{"formula": "(001) Ag₂Se₃Te surface", "sg": "Cc, #9", "xc": "r2SCAN+rVV10", "surface energy [J/m^2]": 0.5}
{"formula": "(110) Ca₁₁Cu₄In₉ surface", "sg": "Cmmm, #65", "xc": "r2SCAN+rVV10", "surface energy [J/m^2]": 0.9}
{"formula": "(011̄1) Cl₄Cs₆O surface", "sg": "R3̄c, #167", "xc": "r2SCAN+rVV10", "surface energy [J/m^2]": 0.3}
{"formula": "(011) As₃GaGeZn surface", "sg": "P222₁, #17", "xc": "r2SCAN meta-GGA", "surface energy [J/m^2]": 0.7}
{"formula": "(107) Ag₄Al₄Sc₃ surface", "sg": "Immm, #71", "xc": "r2SCAN meta-GGA", "surface energy [J/m^2]": 1.2}
{"formula": "(101) Br₄₀Hg₇MgTl₂₄ surface", "sg": "I4̄m2, #119", "xc": "r2SCAN meta-GGA", "surface energy [J/m^2]": 0.1}
{"formula": "(110) Ru₂YZr surface", "sg": "P4/mmm, #123", "xc": "r2SCAN+rVV10", "surface energy [J/m^2]": 2.2}
{"formula": "(211) Ga₁₆Ir₇Zr₆ surface", "sg": "Fm3̄m, #225", "xc": "r2SCAN meta-GGA", "surface energy [J/m^2]": 1.6}